Q: What does DFT-HSE06 give for Y₂TiAl₉ [P3̄m1, no. 164]?
A: The N(E) within ~0.4 eV of EF is 0.263 states/eV per atom.

Q: What does PBEsol on HSE06 bands with spin–orbit coupling give for HfSnO₄ [Cmmm, no. 65] (-0.5% biaxial strain parallel to (001))?
A: The electron mobility averaged over all directions at room temperature is 185.6 cm² V⁻¹ s⁻¹, the 300 K electron mobility averaged within the strain plane is 172.8 cm² V⁻¹ s⁻¹ and the μe at room temperature (⊥ strained plane) is 211.0 cm² V⁻¹ s⁻¹.

Q: What does TPSS give for In2SnTe [I-42d] (remark: doubtful: it includes the strain energy of another functional's geometry)?
A: The formation energy per atom is -0.10 eV atom⁻¹.

Task: estimate the MS2 result for AlBP₂ [P4̄m2, no. 115] (under biaxial strain of +1% in the (001) plane, other dimensions fixed).
Answer: strain energy 2.519 meV per atom and average in-plane normal stress (+ tensile, − compressive) 2.603 GPa

Task: estimate the DFT-HSE06 result for Hf₄GaSnN₂ [P6̄m2, no. 187].
Answer: N(E) within ~0.2 eV of EF 0.334 states/eV per atom

Task: estimate the DFT-r2SCAN result for In₆P₅Sb [C222, no. 21].
Answer: frequency of the lowest Γ-point optical mode (negative values denote imaginary frequencies) 53.75 1/cm, average lattice thermal conductivity at room temperature 19.95 W/m-K and isotopically pure lattice thermal conductivity κ_pure at room temperature, averaged over x, y and z 20.07 W/m-K

Task: estimate the DFT-r2SCAN result for K₃Sc₃TeSe₅ [Cm, no. 8].
Answer: formation energy per atom -1.81 eV atom⁻¹

Task: estimate the revTPSS result for TiNi₄Cu [F4̄3m, no. 216] (remark: doubtful).
Answer: N(E) within ~0.2 eV of EF 0.609 states/eV per atom

Task: estimate the DFT-PBEsol result for K₂YBiSe₃S [Pm, no. 6].
Answer: static k value 17.9

Task: estimate the DFT-r2SCAN result for Cr₃MnSn₂ [P4mm, no. 99].
Answer: N(E) within ~0.4 eV of EF 0.910 states/eV per atom

Q: What does DFT-r2SCAN give for Ba₃Ca₃Bi₂SbH₃ [R32, no. 155] (pressure: 8 GPa)?
A: The computed smallest direct gap is 0.716 eV.

Q: What does r2SCAN+D3(BJ) give for NbMoSe₃Te [P3m1, no. 156] (-2% biaxial strain parallel to (0001))?
A: The frequency of the lowest Γ-point optical mode (negative values denote imaginary frequencies) is 24.33 1/cm.

Task: estimate the DFT-PBEsol result for AgHg₂BSe₄ [I4̄, no. 82] (+1.6% biaxial strain parallel to (001)).
Answer: frequency of the lowest Γ-point optical mode (negative values denote imaginary frequencies) 16.52 1/cm

Q: What does PET-MAD-S 1.6+D3(BJ) (machine-learned potential) give for Sr₂YAgF₈ [I4/mmm, no. 139]?
A: The frequency of the lowest Γ-point optical mode (negative values denote imaginary frequencies) is 87.06 1/cm.

Q: What does DFT-PBEsol give for Cs₂Ac₂SeS₃ [Pm, no. 6] (uniaxial [100] strain of +0.8%) (remark: without LO-TO splitting)?
A: The maximum zone-center phonon frequency (no LO-TO splitting) is 227 1/cm.

Q: What does DFT-PBEsol give for MgSc2Ru [P4/mmm]?
A: The formation energy per atom is -0.39 eV atom⁻¹.